compound & system & functional & remark & C_Q(¹⁷O) [MHz] \\
\hline
amorphous InGaZnO4 (cooled at 270 K/ps) & O atom (bonded to 1 In, 1 Ga and 1 Zn at 1.85 to 2.08 Å), defect-free, quenched sample 3 & HSE06 on r²SCAN geometries & such values missed their lab check; a learned potential made the glass & 4.56 \\